{"formula": "MeCpH* → MeCp* + H* on Ir(100)", "case": "MeCpH: 1-methylcyclopentadiene", "xc": "optB88-vdW//rev-vdW-DF2", "remark": "not checked against measurements", "reaction energy (each species adsorbed separately) [eV]": -0.66}
{"formula": "the reaction Cu(iPr-amd)* → Cu(CH3CH(CH3)NC(CH2)NCH(CH3)CH3)* + H* on Al/Cu-terminated η2-CuAl(001) (axes b < c < a)", "case": "iPr-amd: N,N'-diisopropylacetamidinate", "xc": "RPBE//rev-vdW-DF2", "remark": "this method puts whole depositions too far uphill", "reaction energy (each species adsorbed separately) [eV]": 0.40}
{"formula": "reaction TiCl4* + SiCl3* → TiCl3* + SiCl4* on the Si/Ti-terminated Ti5Si3(0001) surface", "xc": "r²SCAN+rVV10//rev-vdW-DF2", "remark": "this method puts whole depositions too far uphill; run without spin, with rev-vdW-DF2's change with spin added; the program warned about an electronic state", "reaction energy (each species adsorbed separately) [eV]": 0.25}
{"formula": "HCOOH* → HCO* + OH* on C6H6-precovered Mo(110) (1.7 C6H6/nm²)", "case": "in-plane cell area 1.75 nm²", "xc": "r²SCAN+rVV10//rev-vdW-DF2", "remark": "not checked against measurements", "reaction energy (each species adsorbed separately) [eV]": -1.55}
{"formula": "RuH2(PF3)(a) → RuH(PF3)(a) + H(a) on RuAl(110)-Al/Ru", "xc": "optB88-vdW//rev-vdW-DF2", "remark": "this method puts whole depositions too far uphill; a ligand is bound by another atom than usual", "reaction energy (each species adsorbed separately) [eV]": -0.35}
{"formula": "NiCl2(ad) + Al(CH3CH(CH2)CH3)2(ad) → NiCl(ad) + Al(CH3CH(CH2)CH3)2Cl(ad) on NiAl(100) (Al-terminated)", "xc": "optB88-vdW//rev-vdW-DF2", "remark": "this method puts whole depositions too far uphill", "reaction energy (each species adsorbed separately) [eV]": -0.03}
{"formula": "Si2H6* → 2 SiH3* on acac-precovered Rh(211) (1.7 acac/nm²)", "case": "1.78 nm² cell, acac: acetylacetonate", "xc": "r²SCAN+rVV10//rev-vdW-DF2", "remark": "not checked against measurements; it may split as it lands; an adsorbed state may be short-lived; the slab's lower magnetic state isn't used", "reaction energy (each species adsorbed separately) [eV]": -5.48}
{"formula": "HCOOH(ads) → CHOH(ads) + O(ads) on Ru(0001) at a CH2CHCHCH2 precoverage of 2.0 nm⁻²", "case": "in-plane cell area 1.02 nm²", "xc": "r²SCAN+rVV10//rev-vdW-DF2", "remark": "not checked against measurements; an adsorbed state may be short-lived", "reaction energy (each species adsorbed separately) [eV]": -0.51}